DFT results

α-cristobalite SiO2(101) with 4.9 single silanols per nm², band of the antisymmetric C-H stretch of CH3 bonded to N (the highest in wavenumber of 3 such; 3 modes per cell) at the reacting site after the step Hf-O-H* + SiH(NMe2)3 → Hf-O-SiH(NMe2)2* + HNMe2 (earlier: HfCl4 binds at O-H and loses Cl as HCl, then H2O replaces the grafted group's Cl with OH, releasing HCl (three times)), 1.6 nm² cell | r2SCAN+rVV10 (remark: not checked against measurements; the product may have lower forms) | IR intensity per cell with the field normal to the surface: 4.5 km/mol
α-AlF3(01-12) at its sixfold site, reaction Al* + 3 F* + H2(g) → Al vacancy + AlHF2(g) + HF(g) at a top Al atom (originally bonded to 6 F), 1.92 nm² cell | r2SCAN+rVV10 (remark: this method missed its lab check on which materials etch) | overall reaction energy, normalised to the number of atoms removed: 7.38 eV
O vacancy near the interface of SiO2 on Si3N4 (model 2), within a-SiO2, 5.4 Å beyond interface 1, first shell of 2 Si | TASK (remark: one site in one model; shallow levels aren't counted) | Fermi-level-independent charge state in the band gap of amorphous Si3N4: 0.00 e
Nb4N3 [I4/mmm], Fe migration by the interstitial mechanism | optB86b-vdW on r2SCAN geometries (remark: not checked against measurements) | Em (3D): 3.09 eV | dissolution energy of Fe at the rate-limiting saddle point (reference: bulk iron): 5.98 eV
Si2Ta [P6222], H bound to the Ta vacancy, H coordinated by 2 Si and 1 Ta, vacancy formation energy included, H referenced to H2 gas and removed Ta to elemental Ta | PBEsol on rescaled r2SCAN geometries (remark: not checked against measurements) | solution energy E_sol excluding zero-point energy: 3.55 eV | E_sol incl. r2SCAN ZPE: 3.60 eV
α-PdCl2 (110), reaction Pd(OH)2* → Pd vacancy + Pd(OH)2(g) at a top Pd atom (originally bonded to 4 Cl), cell area 1.55 nm² | RPBE//r2SCAN+rVV10 (remark: not checked against measurements) | E_des(etch product): 2.62 eV
otherwise H-terminated 4H-SiC(11-20), loss peak (mostly the Si-H stretch of SiH bonded to three C; the higher in wavenumber of 2 such) in the infrared difference spectrum (after less before, reacting groups only, field normal to the surface, 20 cm-1 line width) of the step SiH4(g) → SiH3* + H* (at two bonded surface atoms (bare Si and bare C)), simulation cell of 1.1 nm² | r2SCAN+rVV10 (remark: not checked against measurements; the product may have lower forms) | decrease in IR intensity per cell (single-line equivalent, matched by peak height): 11 km/mol
reaction of adsorbed HfCl4 with adsorbed SiCl3 to adsorbed HfCl3 and adsorbed SiCl4 on Si-terminated HfSi(210) (axes b < c < a) | rev-vdW-DF2 (remark: further bonds break past the saddle) | breaking Hf-Cl bond distance at the TS: 2.83 Å | r(Cl···Si) of the newly forming bond in the transition structure: 2.61 Å | modulus of the imaginary harmonic frequency of the transition structure on a rigid slab: 99 cm-1 | net charge on the adsorbate at the saddle point (Bader partitioning): -1.45 e | ZPE(TS) − ZPE(reactant state): -0.01 eV
NTa [P-62m], Re_i center | optB86b-vdW on r2SCAN geometries (remark: not checked against measurements; may not be converged with the cell's size) | Re defect formation energy (reference: elemental bulk Re): 9.06 eV
H3PO4-assisted Si-Ge hydrolysis step in aqueous etching of SiGe (modeled by the Si(GeH3)2(OH)-GeH3 cluster), 3 additional explicit H₂O, etchant at 1 mol L⁻¹, alternative pathway (associative) rather than the lowest found | r2SCAN-D4/SMD//B3LYP-D4 (remark: this method missed its lab check; ωB97M-V's barriers for Ge and SiGe are far above those from measured etch rates) | Gibbs free energy barrier at 25 °C (largest rise from the reactants or any preceding minimum): 97.3 kJ/mol
Ir [Fm-3m], suspended 2.15 nm diameter [110]-oriented nanowire, 69 atoms per unit cell | PBEsol on rescaled r2SCAN geometries (remark: this method missed its lab check on elements' work functions) | workfunction ϕ: 5.48 eV
C migration along the Σ5 (310)[001] symmetric tilt grain boundary in fcc Au | RPBE (remark: the same calculation in r2SCAN missed its lab check) | energy of substitutional C above the most favourable C configuration there: 0.17 eV | relative energy of interstitial C, referenced to the most stable C state there: 0.00 eV
Cl/Ge(100) at a coverage of 3.1 nm⁻² (substrate initially bare with p(2×2) buckled dimers), recoil ejection of GeCl from the surface, outward momentum normal to the surface imparted to the entire GeCl moiety, attached via 3 Ge–Ge bonds with its Ge lying 2.03 Å beneath the topmost atom, 1.28 nm² simulation cell, 0 K | r2SCAN molecular dynamics (remark: not checked against measurements) | estimated outward kinetic energy of the ejected GeCl after a recoil of 6.1 eV: 0.12 eV | estimated outward kinetic energy of the ejected GeCl after a recoil of 6.884 eV: 1.21 eV
a-InGaZnO (In:Ga:Zn = 1:1:4), Zn atom (neighbours O at 1.85, 1.86 and 2.01 Å; nearest metal Zn at 2.86 Å; 2.15 Å from the defect) at an O vacancy (charge +2; the missing O was bonded to 1 In and 3 Zn; nearest metals Zn at 1.8 Å, Zn at 2.0 Å, Zn at 2.2 Å, In at 2.4 Å and Ga at 3.5 Å) | DFT (r2SCAN) (remark: not checked against measurements; a learned potential made the glass; without the cell's charged background, about 0.2 eV higher per unit of positive charge; with the core hole its sign may differ) | Zn 1s XPS binding energy shift (initial-state approximation) referenced to the mean of all Zn sites in the defect-free film: 0.94 eV | defect-induced initial-state shift in the Zn 1s binding energy of the same atom: 1.30 eV
a-InGaZnO (In:Ga:Zn = 5:1:6), In atom (bonded to 4 O and 1 H; to 5 O without the defect; 2.00 Å from the defect) at an O vacancy holding one H (charge +1; as H on metal; the missing O was bonded to 3 In and 1 Zn; nearest metals Zn at 2.0 Å, In at 2.3 Å, In at 2.4 Å, In at 2.8 Å and In at 2.8 Å) | DFT (r2SCAN) (remark: not checked against measurements; a learned potential made the glass; without the cell's charged background, about 0.2 eV higher per unit of positive charge; with the core hole its sign may differ) | In 1s XPS binding energy shift (initial-state approximation) referenced to the mean of all In sites in the defect-free film: 0.05 eV | defect-induced initial-state shift in the In 1s binding energy of the same atom: 0.11 eV
bare (110) surface of NiAl, ordered monolayer of the alcohol C8H18O (R-OH → RO* + ½ H2, R = octyl), grafting density 3.46 molecules/nm², 2 per simulation cell | rev-vdW-DF2 (remark: this kind of calculation missed its lab check; such tilts were far too large) | average tail tilt angle from the surface normal: 50.5 degrees